Ba2AgO3 (Immm)
functional: HSE06
density of states within about 0.4 eV of the Fermi energy: 0.093 states/eV per atom

barium copper sulfide BaCu2S2 (Pnma), neutral missing barium atom, 40-atom cell, μi = μi(pure element)
functional: optB88-vdW
remark: doubtful: it includes the strain energy of another functional's geometry
formation enthalpy: 4.88 eV

YScAuAg (F-43m), (110) surface, 9.8 Å film
functional: r2SCAN+D3(BJ)-ATM
work function Φ: 3.44 eV

intermetallic Fe2RhAu (I4/mmm), (100)-oriented surface, film thickness 5.7 Å
functional: PBEsol+DMFT
max. long-lived d moment (PM state): 2.824 μ_B
largest equal-time local magnetic moment of any d shell: 2.953 μ_B

GeS3Se3Y8 (R-3m)
functional: HISS
density of states within about 0.4 eV of the Fermi energy: 0.346 states/eV per atom

lanthanum gold antimonide LaAuSb (P63/mmc), substitutional arsenic on the antimony site, sublattice concentration 1/12
functional: vdW-DF2
theoretical energy separation between the highest filled and lowest empty states: 0.000 eV

Ge11Si5 (Cm), neutral missing germanium atom (site 8 of 11), periodic cell with 48 atoms
functional: r2SCAN
remark: doubtful: a label or description may not fit the structure that was computed
average outward displacement of the defect's nearest neighbors: -0.608 angstrom
largest atomic shift in the host crystal: 2.253 angstrom

ferroelectric LiNbO3, substitutional bromine on the oxygen site, sublattice concentration 1/24
functional: HSE06
remark: doubtful: the run may have ended in a false, metastable or unconverged electronic or spin state
substitution energy E_sub: 5.23 eV

intermetallic HfIr2In (I4/mmm), (100)-oriented surface, film thickness 4.3 Å
functional: MS-PBEl
work function Φ: 4.28 eV

intermetallic Au8Al (I4/mmm), (101)-oriented surface, film thickness 14.4 Å
functional: LDA
density of states within about 0.2 eV of the Fermi energy: 0.345 states/eV per atom

Zr2MoCu (P4/mmm), (110) surface, 7.1 Å film
functional: PBEsol
surface formation energy: 2.03 J/m^2

strontium vanadium zinc fluoride SrVZnF6 (P312), (11-20)-oriented surface, film thickness 5.4 Å
functional: r2SCAN
electron affinity χ: 2.47 eV

HNSr2 (R-3m), (11-20)-oriented surface, film thickness 13.2 Å
functional: MVS
ionization energy: 2.38 eV

AsRuSe (P21)
functional: r2SCAN
shortest interatomic distance d_min: 2.386 angstrom

Sc5P4O (I4)
functional: r2SCAN
lattice parameter a: 8.155 angstrom
c: 5.280 angstrom

rock-salt ZrC (Fm-3m), Sc substituting for Zr, 1 in 16
functional: rev-vdW-DF2
density of states within about 0.4 eV of the Fermi energy: 0.175 states/eV per atom